Computed values

r2SCAN-L predicts that InSbSn2Te5 (No. 36) (remark: doubtful) has an effective mass of electrons of 0.29 m_e.
rVV10 gives an atomically thin sheet of ClI2InPb (No. 63) (3 layers) an effective mass of electrons of 0.44 m_e.
TASK gives lead monoxide (No. 186) an effective mass of electrons of 0.54 m_e.
HSE06 hybrid DFT predicts that Zr2Pd2InBi (I-42d) (remark: doubtful) has an effective mass of electrons of 0.44 m_e.
HSE06+D3(BJ) gives Mo2S6W (No. 8) (remark: doubtful) an effective mass of electrons of 0.52 m_e.
DFT (PBEsol) predicts that SrSiO3 (R-3m) has an effective mass of electrons of 0.44 m_e.
r2SCAN meta-GGA predicts that ClCuI2 (No. 11) has an effective mass of electrons of 1.83 m_e.
r2SCAN meta-GGA predicts that Ga5P4Sb (Cm) has an effective mass of electrons of 0.26 m_e.
r2SCAN meta-GGA predicts that CuInSe3SnTe (No. 1) has an effective mass of electrons of 0.10 m_e.
r2SCAN meta-GGA predicts that NaLuPo2 (R-3m) has an effective mass of electrons of 0.44 m_e.
OFR2 predicts that Ga2GeSe (No. 122) has an effective mass of electrons of 0.03 m_e.
TASK gives Ba2O6SnTi (No. 225) (remark: doubtful) an effective mass of electrons of 3.37 m_e.
rVV10 gives a sheet of AlCl3 (R-3) (1 layer) an effective mass of electrons of 1.46 m_e.
rVV10 predicts that S7SeSn3Zr (No. 6) has an effective mass of electrons of 0.67 m_e.
TASK predicts that GeLu2O7Sn (No. 74) has an effective mass of electrons of 0.37 m_e.
r2SCAN-L predicts that AsIn6P5 (No. 5) has an effective mass of electrons of 0.06 m_e.